1. tetragonal TiRhCoAl [P4mm, tetragonal], (110) slab, film thickness 4.2 Å: PBEsol workfunction 4.65 eV
2. RuPdGe2 [P21], (100) surface, 4.8 Å film: r²SCAN (remark: doubtful: it includes the strain energy of another functional's geometry) specific surface energy 0.96 J m-2
3. Ni2Al5 [C2/m]: PBEsol mean atomic volume 13.8 A^3/atom
4. HgZnSSe [P3m1], (11-20) surface, 4.0 Å film: PBEsol computed minimum direct band gap 2.118 eV
5. trigonal ordered Cd0.5Zn0.5S [P3m1, trigonal], N_S defect (next to 3 Cd and 1 Zn), x_N = 12.5%: PBE computed ε(lowest unoccupied) − ε(highest occupied) 0.000 eV
6. Pt2STe [R3m], sheet, 2 layers: PBE+D3(BJ) average nearest-neighbor distance 2.468 Å, height difference Δz between the highest and lowest atoms 10.29 Å, mean layer spacing 6.375 Å
7. orthorhombic Si2P2O [Cmc2_1, orthorhombic]: PBE bulk elastic modulus 38 GPa
8. triclinic Y6O8Cl [P1, triclinic], distant pair: optB88-vdW (remark: doubtful: it includes the strain energy of another functional's geometry) defect–defect interaction energy (negative if attractive) 0.764 eV
9. dhcp palladium, (10-10) slab, film thickness 9.5 Å: PBEsol (remark: doubtful) electronic density of states near the Fermi level (within about 0.2 eV) 2.135 states/eV per atom
10. triclinic Ba3B6Ge2O16 [P-1, triclinic]: PBEsol lattice parameter a 5.103 Å, b-axis lattice constant 7.650 Å, lattice constant c 8.643 Å, mass per unit volume 4.543 g/cm^3, average nearest-neighbor distance 1.601 Å, mean interatomic distance between germanium and its 4 nearest neighbouring atoms 1.756 Å
11. AuCu, (110) film, about 10 Å thick, with Ni for the outermost Au: PBEsol workfunction 4.82 eV
12. rutile titanium dioxide, (001) slab, film thickness 7.4 Å: Buckingham (force field) specific surface energy 2.44 J m-2; vs experiment: TiO2 (rutile, P42/mnm): mean surface energy = 2.2 J/m² (calorimetry)
13. monoclinic AgAlCl4 (silver tetrachloroaluminate) [C2/m, monoclinic], ultrathin sheet, 2-layer: HSE06@PBE computed minimum direct band gap 4.794 eV
14. monoclinic ordered GeS0.5Se0.5 [P2_1/m, monoclinic]: rev-vdW-DF2 mean layer spacing 5.378 Å
15. tetragonal ordered Sn0.5Si0.5C [I-42d, tetragonal], (110) slab, film thickness 5.0 Å: PBE specific surface energy 2.01 J m-2
16. rhombohedral Tl4C2TeS [R3m, rhombohedral]: HSEsol computed VBM–CBM gap 0.00 eV